Calculations on an O atom (bonded to 1 In, 2 Ga and 1 Zn; 3.01 Å from the defect) at an O vacancy (charge +2; the missing O was bonded to 1 In, 1 Ga and 1 Zn; nearest metals Ga at 1.9 Å, Zn at 2.1 Å, In at 3.0 Å, In at 3.1 Å and In at 3.4 Å) in amorphous In-Ga-Zn-O (In:Ga:Zn = 1:2:1) with DFT-r2SCAN (remark: not checked against measurements; a learned potential made the glass; the structure isn't a minimum in HSE06; includes a lasting rearrangement of the glass; without the cell's charged background, about 0.2 eV higher per unit of positive charge; with the core hole its sign may differ) yield an initial-state O 1s binding-energy shift (relative to its element's mean in the defect-free film) of 0.71 eV and an initial-state O 1s binding-energy shift (relative to the same atom without the defect) of -0.09 eV.
Calculations on N on O's site next to S on O's site in wurtzite ZnO in P63mc (charge +2, spin 1/2, about C1 symmetry, nucleus: Zn with 2 O at 1.85 to 1.86 Å, 1 N at 2.07 Å and 1 S at 2.38 Å, 2.07 Å from the atom with the most spin) with DD-PBE0 on HSE06 geometries yield a quadrupole coupling eQVzz/h of ⁶⁷Zn of 55.3 MHz and a net spin on the atom (in its Voronoi cell) of 0.051 electrons.
Calculations on oxygen interstitial (O_i) in amorphous In-Ga oxide with In:Ga = 1:1 (at a site where it rests at charge 0 as a peroxide ion, with O bonded to Ga at 1.90 Å, In at 2.18 Å, In at 2.53 Å, and O bonded to In at 2.13 Å, In at 2.43 Å) with DFT-HSE06 (remark: a learned potential made the glass; not checked against measurements, and a related check on crystals missed; one site in one model) yield a transition level above valence band (0/-2) of 1.42 eV.
With PBEsol on HSE06 geometries, we obtain for the complex formed by La replacing Al and Si replacing Al in α-aluminum oxide in R-3c (charge 0, spin 1/2, about C1 symmetry, nucleus: O with 1 Si at 1.69 Å and 3 Al at 1.89 to 2.10 Å, 1.69 Å from the atom with the most spin) (remark: this charge is never the stable one) an isotropic ¹⁷O hyperfine coupling a of -55.9 MHz, an axial ¹⁷O hyperfine coupling b (A∥ = a + 2b) of -4.92 MHz and a net spin on the atom (in its Voronoi cell) of 0.032 electrons.
With DFT-r2SCAN, we obtain for Si on C's site near the interface of nitrided SiO2 on the polar faces of 4H-SiC (3.1 Å into the 4H-SiC from interface 2, the C face, (000-1), of 4H-SiC against nitrided SiO2, at a site bonded to 4 Si) (remark: one site in one model; one charge is only metastable; not converged with the cell's size; a broken-symmetry spin state; the same calculation in HSE06 missed its lab check) a transition level above valence band of 4H-SiC (+2/+1) of -0.06 eV.
With r²SCAN+rVV10, we obtain for B in an interstitial position in BiSbTe3 in P2/m (an ordered alloy) a distance from the B atom to its nearest neighbour, Te (charge +3) of 2.27 Å and a distance from the B atom to its nearest neighbour, Te (charge +1) of 2.29 Å.
With harmonic transition-state theory on optB88-vdW//rev-vdW-DF2, we obtain for SiBr3I* → SiBr2I* + Br* on Si-terminated HfSi(210) (b < c < a) (remark: the same calculation in rev-vdW-DF2 missed its lab check on barriers; a lower path, on which other bonds change too, may exist; the barrier may be too low, as DFT didn't follow the whole path; it probably has a faster way to split) a log10 of the backward rate constant in s⁻¹ (300 °C, per site at unit coverages) of 1.7 and a log10 of the reaction probability per collision from the gas (300 °C) of 0.0.
With PBEsol ΔSCF on r²SCAN+rVV10 geometries, we obtain for an N atom (in C7H12NOZr; bonded to 2 C and Zr) of the adsorbed product of the step O-Zr(C5H5)(NMe2)2* + H2O → O-Zr(C5H5)(NMe2)(OH)* + HNMe2 (earlier: ZrCp(NMe2)3 binds at O-H and loses NMe2 as HNMe2) on α-cristobalite SiO2(101) surface with 4.9 single silanol groups per nm² (coverage 0.61 per nm²) (remark: not checked against measurements; the product may have lower forms) a core-level N 1s binding-energy shift (relative to N bonded to 2 C and Zr in gaseous ZrCp(NMe2)3, a mean over 3 such atoms) of 0.63 eV.
With G0W0@ωB97X-D3(BJ)//ωB97X-D3(BJ), we obtain for gaseous AuCl(CO) (name: carbonylchlorogold) (remark: not checked against measurements) a binding energy of occupied level 7 (counted from the highest, with levels of like energy grouped) of 18.5 eV, a binding energy of occupied level 8 (counted from the highest, with levels of like energy grouped) of 21.0 eV, a binding energy of occupied level 9 (counted from the highest, with levels of like energy grouped) of 24.0 eV and a binding energy of occupied level 10 (counted from the highest, with levels of like energy grouped) of 37.0 eV.
With transition-state theory on ωB97M-V//r²SCAN+rVV10, we obtain for the reaction O-H* + ZrCl4 → O-ZrCl3* + HCl (first ligand exchange) on anatase TiO2(001) surface hydroxylated with 4.7 singly coordinated (terminal) OH per nm² (1.28 nm² cell) (remark: r2SCAN+rVV10 missed its lab check on barriers) a log10 of the rate constant of crossing the barrier in s⁻¹ (from the adsorbed state, 100 °C) of 0.4, a log10 of the rate constant of crossing the barrier in s⁻¹ (from the adsorbed state, 200 °C) of 3.0, a log10 of the rate constant of crossing the barrier in s⁻¹ (from the adsorbed state, 300 °C) of 4.7 and a log10 of the rate constant of crossing the barrier in s⁻¹ (from the adsorbed state, 400 °C) of 5.9.
Calculations on SiH2Cl2* → SiH2Cl* + Cl* on the Si-terminated NbSi2(10-12) surface with 7.8 CH3/nm² preadsorbed (1.53 nm² cell) with harmonic transition-state theory on r²SCAN+rVV10//rev-vdW-DF2 (remark: the same calculation in rev-vdW-DF2 missed its lab check on clean surfaces' barriers; the surface itself rearranges; the layer rearranges into a higher form than its reference, and a lower one may exist; may include a further rebuilding of the surface; any barrier to entering the layer is left out) yield a log10 of the reaction probability per collision from the gas (300 °C, if the layer doesn't block it) of -11.2.
Calculations on In2O3 (Ia-3) with Tl on 1.56% of the In sites (4.8×10²⁰ cm⁻³) (periodic array of neutral dopants, site beside 6 O, at the undoped r2SCAN lattice, site symmetry 2, no spin-orbit coupling) with LAK on r²SCAN geometries (remark: not checked against measurements; another form is close in energy, and other methods may prefer it) yield a dopant scattering potential for electrons (rms matrix element times cell volume, between states 0.54 Å⁻¹ apart and 0.99 eV from the band edge) of 100 eV Å³.
Calculations on the aqueous half-reaction [Ce(C2H6O7P2)(H2O)7]²⁺ + e⁻ ⇌ [Ce(C2H6O7P2)(H2O)6]⁺ + H2O (ligand, in any protonation state: 1-hydroxyethane-1,1-diphosphonate) with ωB97M-V/C-PCM//B3LYP-D4 with no outer waters and a literature proton hydration energy (remark: the same calculation in ωB97M-V/SMD missed its lab check) yield a standard reduction potential vs SHE of 2.31 V.
Calculations on a Si atom (bonded to 3 H and N) of intact adsorbed SiH3(NMe2) on bare Al(111) (coverage 0.91 per nm²) with r²SCAN+rVV10 yield a shortest bond length Si-H of 1.48 Å, a longest bond length Si-H of 1.49 Å, a bond length Si-N of 1.80 Å and a height above the adsorbate-free surface's top heavy atom of 3.4 Å.
Calculations on H impurity at the coincidence-matched Mo(110)/bilayer-graphene heterointerface (one solute atom per 1.12 nm², matched at 16:22 surface cells, rotated by 6.2°, graphene strained by -0.1% and -2.6%) with RPBE+D4 (remark: the same calculation in r2SCAN missed its lab check; an idealized interface, with no sites tried inside the graphene; its dispersion energy is unsure; its electronic state is unsure) yield a Rice-Wang change in the work of separation per solute atom (negative if embrittling) (solute on the graphene fracture surface) of 1.78 eV.
With ωB97X-D3(BJ), we obtain for the transition state of the gas-phase silylation HfI4 + Si2Cl6 → Hf(SiCl3)I3 + SiCl3I (singlet path) a magnitude of the imaginary frequency of 105 cm-1, a Hf-Cl distance (shorter additional bond between the two reactants) of 2.71 Å, a Hf-Cl Mayer bond order (shorter additional bond between the two reactants) of 0.39, a Hf-Cl distance (longer additional bond between the two reactants) of 2.86 Å, a Hf-Cl Mayer bond order (longer additional bond between the two reactants) of 0.28 and a Hf-Si distance (additional bond between the two reactants) of 3.23 Å.